crystal & symmetry & case & functional & remark & result \\
\hline
Hf₂TlC MAX phase & - & substitutional B impurity at the C site, on 1 of 8 sublattice sites & HSE06 & doubtful: it includes the strain energy of another functional's geometry & energy of substitution 1.03 eV \\
Pd₃AuZn(001) & C2/c & t_film = 9.0 Å & SG4 & doubtful: it includes the strain energy of another functional's geometry & surface energy σ 1.43 J/m² \\